Computed values

formula, space group, system, functional, remark, result
baddeleyite (ZrO2), -, "Y_{Zr}–C_{O}, charge 0, spin 1/2, on the O site with 3 Zr at a mean 2.09 Å, about C1 symmetry, nucleus: Zr with 6 O at 2.09 to 2.31 Å and 1 C at 2.25 Å, 2.25 Å from the atom with the most spin", PBEsol on HSE06 geometries, -, quadrupolar coupling constant of ⁹¹Zr -28.3 MHz; integrated spin magnetization in the atom's Voronoi volume 0.025 electrons
ZrHfO4, "Pc, monoclinic", "La_{Zr}–F_{O}, polar orthorhombic phase, Hf and Zr in alternate (001) planes, charge +1, spin 1/2, on the O site with 2 Hf and 1 Zr at a mean 2.11 Å, about C1 symmetry, nucleus: Zr with 7 O at 2.02 to 2.29 Å, 2.12 Å from the atom with the most spin", r2SCAN on HSE06 geometries, "a lower, rearranged state exists", quadrupolar coupling constant of ⁹¹Zr 41.3 MHz; integrated spin magnetization in the atom's Voronoi volume -0.012 electrons
ZrSiO4, I41/amd, "N on O's site next to N on O's site, charge -1, spin 1/2, about C1 symmetry, nucleus: Zr with 7 O at 2.12 to 2.35 Å and 1 N at 2.19 Å, 4.77 Å from the atom with the most spin", DD-PBE0 on HSE06 geometries, this charge is never the stable one, quadrupolar coupling constant of ⁹¹Zr 20.1 MHz; integrated spin magnetization in the atom's Voronoi volume 0.010 electrons
alpha-Al2O3, R-3c, "N on O's site next to Zr on Al's site, charge -1, spin 1/2, about C1 symmetry, nucleus: Zr with 1 N at 2.06 Å and 5 O at 2.07 to 2.22 Å, part of the defect and with the most spin", DD-PBE0 on HSE06 geometries, "not checked against measurements; the sign means little, as η is near 1", quadrupolar coupling constant of ⁹¹Zr -24.4 MHz
ferroelectric orthorhombic HfO2, -, "Zr_{Hf}–F_{O}, charge 0, spin 1/2, on the O site with 3 Hf at a mean 2.10 Å, about C1 symmetry, nucleus: Zr with 6 O at 2.10 to 2.38 Å and 1 F at 2.21 Å, part of the defect and with the most spin", r2SCAN on HSE06 geometries, not checked against measurements; the electron may be partly the host's own, quadrupolar coupling constant of ⁹¹Zr 23.8 MHz
wurtzite AlN, P63mc, "Hf on Al's site next to Zr on Al's site, charge -1, spin 1/2, about Cs symmetry, nucleus: Zr with 5 N at 2.11 to 2.67 Å, part of the defect and with the most spin", r2SCAN on HSE06 geometries, "not checked against measurements; the sign means little, as η is near 1", quadrupolar coupling constant of ⁹¹Zr 25.3 MHz